Simulation summary

crystal & space group & case & theory & length of the H–As bond at the defect center in a supercell of 64 lattice sites with single-k-point sampling [Å] \\
\hline
zinc-blende AlAs & F-43m & interstitial H, charge +1, Cs but nearly C3v symmetry & HSE06 at r²SCAN's lattice & 1.543 \\